crystal  case  method  remark  result
zincblende ZnS(110) surface with one H2S adsorbed per surface Zn atom and 1/3 of the molecules dissociated to SH + H  loss peak (mostly the S-H stretch of weakly hydrogen-bonded SH bonded to three Zn) in the infrared difference spectrum (after less before, reacting groups only, field normal to the surface, 20 cm-1 line width) of the step S-H* + HfCl4 → S-HfCl3* + HCl, 1.2 nm² per periodic cell  r²SCAN+rVV10  the product may have lower forms  harmonic vibrational wavenumber ν̃ 2551 cm^-1
aqueous reaction in which F⁻ breaks the Ge-Ge bond of the Ge model cluster Ge(GeH3)(OH)2-GeH3  microsolvated by 4 extra waters, 1 mol/L etchant, associative route  ωB97M-V/SMD//B3LYP-D4  this method missed its lab check; ωB97M-V's barriers for Ge and SiGe are far above those from measured etch rates  gas-phase electronic contribution to ΔG‡ at 25 °C -47.1 kJ/mol; continuum solvation contribution to the Gibbs energy of activation at 25 °C 107.4 kJ/mol; zero-point energy contribution to the Gibbs free energy of activation at 25 °C -5.8 kJ/mol; ΔH‡_thermal (25 °C, excl. ZPE) -1.8 kJ/mol; entropic component of the activation free energy (−TΔS, 25 °C) 57.6 kJ/mol